Calculated properties

formula, system, theory, remark, result
"Si(100)-(2×1), with one H on each dimer atom", "reaction Si-H* + TiI4 → Si-I* + TiHI3, 1.18 nm² cell, gas at 10 Pa", transition-state theory on optB88-vdW//r²SCAN+rVV10, r2SCAN+rVV10 missed its lab check on sticking probabilities, "Arrhenius activation energy at 250 °C, relative to the adsorbed state 1.04 eV; log10 of the surface reaction rate constant relative to the adsorbed state, k in s⁻¹, T = 250 °C 2.2; log10(k_rev/s⁻¹) at 250 °C 9.4; log10 of the fraction of impinging molecules that react at 250 °C -10.2"
clean (110) surface of tungsten, "reaction Mo(CO)6 → Mo(CO)6* (between the inhibitors) at a full inhibitor layer of ethanol (bound by EtOH → C2H5O* + ½ H2; 6.7 per nm²), lateral cell area 1.48 nm², under 10 Pa of gas", transition-state theory on rev-vdW-DF2//r²SCAN+rVV10, "not checked against measurements; from a constrained structure, not a true saddle; the inhibitors move aside, over an unknown barrier; the top may be a constrained point on the way into the layer; with estimated vibrations", "log10(net TOF / s⁻¹) at 150 °C, without competing reactions -32.8; log10(net TOF / s⁻¹) at 250 °C, without competing reactions -27.0; log10(net TOF / s⁻¹) at 350 °C, without competing reactions -23.0"
additional ruthenium atom in the amorphous Zr₂Al₂O₇ matrix, "charge q = +3, EF − E_VBM = Eg/2, mean of the per-cell minimum-energy sites", DD-PBE0 on r²SCAN geometries, not checked against measurements; a learned potential made the glass, solution energy relative to an isolated Ru atom -3.40 eV
"aqueous Si(OH)₃-N(CH₃)₂ + F⁻ reaction (Si–N cleavage, SiCN cluster model)", "with 3 extra explicit water molecules and 1 M etchant, via an associative route", ωB97M-V/SMD//B3LYP-D4, this method missed its lab check; ωB97M-V's Si-N barriers are far below those from measured etch rates, Δ‡G at 25 °C (greatest increase from the reactants or any preceding local minimum) 46.9 kJ/mol; common logarithm of the transition-state theory (TST) rate per bond per second in 1 molar etchant at 25 °C 4.6; per-bond log_10(k_TST/L mol⁻¹ s⁻¹) at 25 °C in the dilute limit 4.6
oxygen vacancy in low-density amorphous InGaZnO₄ (4.75 g/cm³), model 4 (168 atoms/cell), HSE, a learned potential made the glass; not checked against measurements; corrected for the glass's own relaxation, "Em (long-range, from the deepest site), q = +2 1.53 eV"
clean (111) surface of copper, "reaction [C2F3O2]* + Hf(NMe2)4 → NMe2* + [C2F3O2]Hf(NMe2)3* (Hf(NMe2)4 = tetrakis(dimethylamido)hafnium) at a full inhibitor layer of CF3COOH (bound by CF3COOH → C2O2F3* + ½ H2; 6.1 per nm²), lateral cell area 1.48 nm², under 10 Pa of gas", transition-state theory on optB88-vdW//r²SCAN+rVV10, "not checked against measurements; a lower path may exist; from a constrained structure, not a true saddle; the adsorbed precursor is ionized, so this holds only at about one per cell; the final products' energy is unknown; with estimated vibrations", "log10(net TOF / s⁻¹) at 150 °C, without competing reactions -52.2; log10(net TOF / s⁻¹) at 250 °C, without competing reactions -43.2; log10(net TOF / s⁻¹) at 350 °C, without competing reactions -37.1"
Mg substituting for Al at the 180° domain wall on (101̄0) in wurtzite AlN, "IDB* zigzag inversion boundary, net charge -1 on the defect, defect density on the wall 1 per 93 Å², wall moving as a whole flat front", PBEsol on r²SCAN+rVV10 geometries, not checked against measurements, clean-wall barrier for an equal wall area 2.868 eV
CH₃C(O)CC(CH₃)O(ads) → CH₃C(O)CC(CH₂)O(ads) + H(ads) on the Mo(110) surface, -, RPBE//rev-vdW-DF2, not checked against measurements, reaction energy at infinite separation of the adsorbed species 0.01 eV